{"compound": "yttrium nickel borocarbide", "space_group": "I4/mmm, no. 139", "system": "(100) face, thickness t = 5.3 Å", "method": "RPBE", "density of states within about 0.2 eV of the Fermi energy [states/eV per atom]": 0.532}
{"compound": "ThCr2Si2-type BaCo2As2", "space_group": "I4/mmm, no. 139", "system": "(101) face, thickness t = 7.6 Å", "method": "DFT-PBE", "density of states within about 0.2 eV of the Fermi energy [states/eV per atom]": 0.571, "maximum local spin moment [μ_B]": 0.000}
{"compound": "orthorhombic Cu2GeSe3", "space_group": "Imm2", "system": "(100) surface, 7.9 Å film", "method": "DFT-PBEsol", "density of states within about 0.2 eV of the Fermi energy [states/eV per atom]": 0.169}
{"compound": "MnFeGe2", "space_group": "P21, no. 4", "system": "(100) face, thickness t = 4.6 Å", "method": "DFT-PBEsol", "density of states within about 0.2 eV of the Fermi energy [states/eV per atom]": 0.725, "DOS spin polarization near E_F [%]": -27.66, "maximum local spin moment [μ_B]": 2.543}
{"compound": "AgCu2Sn", "space_group": "P-6m2, no. 187", "system": "(11-20) face, thickness t = 6.1 Å", "method": "DFT-r2SCAN", "remark": "doubtful: the cells may differ in a second way, such as a distortion that only some of them made, so their differences needn't come from the stated change", "density of states within about 0.2 eV of the Fermi energy [states/eV per atom]": 0.448}
{"compound": "PtAu", "space_group": "R-3m, no. 166", "method": "DFT-PBEsol", "density of states within about 0.2 eV of the Fermi energy [states/eV per atom]": 0.608, "average electron speed at the Fermi level [10⁵ m/s]": 6.190}
{"compound": "Ni3Fe", "space_group": "I4/mmm", "system": "(100) surface, 7.0 Å film", "method": "DFT (LDA)", "density of states within about 0.2 eV of the Fermi energy [states/eV per atom]": 1.207, "DOS spin polarization near E_F [%]": -64.37, "maximum local spin moment [μ_B]": 2.892}
{"compound": "IrGe", "space_group": "Pnma, no. 62", "system": "(010) face, thickness t = 7.1 Å", "method": "DFT-PBEsol", "density of states within about 0.2 eV of the Fermi energy [states/eV per atom]": 0.518}
{"compound": "B2 CoFe", "space_group": "Pm-3m", "system": "(110) surface, 7.9 Å film", "method": "vdW-DF", "density of states within about 0.2 eV of the Fermi energy [states/eV per atom]": 0.643, "DOS spin polarization near E_F [%]": -63.78, "maximum local spin moment [μ_B]": 2.943}
{"compound": "NiAl3", "space_group": "P21/m", "method": "DFT-r2SCAN", "density of states within about 0.2 eV of the Fermi energy [states/eV per atom]": 0.369}
{"compound": "CoNi4Al5", "space_group": "P4/mmm, no. 123", "system": "(110) face, thickness t = 8.0 Å", "method": "DFT-r2SCAN", "density of states within about 0.2 eV of the Fermi energy [states/eV per atom]": 0.526}
{"compound": "rock salt yttrium monoantimonide", "space_group": "Fm-3m, no. 225", "system": "(110) face, thickness t = 10.8 Å", "method": "DFT-PBEsol", "density of states within about 0.2 eV of the Fermi energy [states/eV per atom]": 0.337}
{"compound": "Nb2AsP", "space_group": "Imm2, no. 44", "method": "DFT-PBEsol", "density of states within about 0.2 eV of the Fermi energy [states/eV per atom]": 0.173, "average electron speed at the Fermi level [10⁵ m/s]": 3.098, "shear modulus (VRH average) [GPa]": 107.6, "VRH Young's modulus [GPa]": 271.5, "Poisson's ratio (Voigt–Reuss–Hill average)": 0.261, "polycrystalline longitudinal elastic wave velocity v_l [km s⁻¹]": 6.704}
{"compound": "hcp Al", "space_group": "P63/mmc", "method": "DFT-PBE", "density of states within about 0.2 eV of the Fermi energy [states/eV per atom]": 0.409, "average electron speed at the Fermi level [10⁵ m/s]": 15.05}
{"compound": "B2 nickel monoaluminide", "space_group": "Pm-3m, no. 221", "system": "(110) face, thickness t = 10.1 Å", "method": "DFT-PBEsol", "density of states within about 0.2 eV of the Fermi energy [states/eV per atom]": 0.487}
{"compound": "AuGaAl", "space_group": "P4mm", "system": "(110) surface, 12.9 Å film", "method": "DFT-PBEsol", "density of states within about 0.2 eV of the Fermi energy [states/eV per atom]": 0.325}
{"compound": "VTaC2", "space_group": "P4/mmm, no. 123", "system": "(110) face, thickness t = 6.5 Å", "method": "DFT-PBEsol", "density of states within about 0.2 eV of the Fermi energy [states/eV per atom]": 0.654}
{"compound": "RuCuAl4", "space_group": "I422, no. 97", "method": "DFT-PBE", "density of states within about 0.2 eV of the Fermi energy [states/eV per atom]": 0.493}
{"compound": "PdNiGeSi", "space_group": "P21/m, no. 11", "system": "(001) face, thickness t = 6.0 Å", "method": "r2SCAN+rVV10", "density of states within about 0.2 eV of the Fermi energy [states/eV per atom]": 0.460}
{"compound": "PdAu", "system": "(11-20)-oriented film, around 7 Å thick, {110} surface in the parent cubic setting", "method": "DFT-PBEsol", "density of states within about 0.2 eV of the Fermi energy [states/eV per atom]": 0.812}
{"compound": "CoNiAl2", "space_group": "P21", "method": "DFT-r2SCAN", "density of states within about 0.2 eV of the Fermi energy [states/eV per atom]": 0.734}
{"compound": "TaWMo", "space_group": "Fmm2", "system": "(010) surface, 11.5 Å film", "method": "DFT-PBE", "density of states within about 0.2 eV of the Fermi energy [states/eV per atom]": 0.723}
{"compound": "CoNiGeSi", "space_group": "P4mm, no. 99", "system": "(110) face, thickness t = 4.4 Å", "method": "DFT (LDA)", "density of states within about 0.2 eV of the Fermi energy [states/eV per atom]": 0.796}
{"compound": "bcc elemental iron", "space_group": "Im-3m, no. 229", "system": "(001) face, thickness t = 9.9 Å", "method": "DFT-PBEsol", "density of states within about 0.2 eV of the Fermi energy [states/eV per atom]": 1.175, "DOS spin polarization near E_F [%]": -18.89, "maximum local spin moment [μ_B]": 2.957}
{"compound": "1T-TaS2", "space_group": "P-3m1", "system": "sheet, 2 layers", "method": "DFT (LDA)", "density of states within about 0.2 eV of the Fermi energy [states/eV per atom]": 0.493}
{"compound": "In2CN", "space_group": "R-3m, no. 166", "system": "(11-20) face, thickness t = 10.0 Å", "method": "DFT-PBE", "density of states within about 0.2 eV of the Fermi energy [states/eV per atom]": 0.582}
{"compound": "NbMoCN", "space_group": "P3m1, no. 156", "system": "(11-20) face, thickness t = 4.4 Å", "method": "DFT-PBE", "density of states within about 0.2 eV of the Fermi energy [states/eV per atom]": 0.444}
{"compound": "Nb2W3Mo2", "space_group": "C2/m, no. 12", "system": "(100) face, thickness t = 14.8 Å", "method": "DFT (LDA)", "density of states within about 0.2 eV of the Fermi energy [states/eV per atom]": 0.715}
{"compound": "W3Mo2", "space_group": "C2/m, no. 12", "system": "(100) face, thickness t = 10.6 Å", "method": "DFT-PBEsol", "density of states within about 0.2 eV of the Fermi energy [states/eV per atom]": 0.712}
{"compound": "CoAgCu", "space_group": "I4mm", "system": "(110) surface, 3.7 Å film", "method": "DFT (LDA)", "density of states within about 0.2 eV of the Fermi energy [states/eV per atom]": 0.729, "DOS spin polarization near E_F [%]": -56.86, "maximum local spin moment [μ_B]": 1.729}
{"compound": "PtTe", "system": "(10-10)-oriented film, ca. 7 Å thick, outermost tellurium exchanged for selenium", "method": "DFT-PBEsol", "density of states within about 0.2 eV of the Fermi energy [states/eV per atom]": 0.642}
{"compound": "RuPt", "space_group": "P-6m2, no. 187", "system": "(11-20) face, thickness t = 9.6 Å", "method": "DFT-r2SCAN", "density of states within about 0.2 eV of the Fermi energy [states/eV per atom]": 1.428}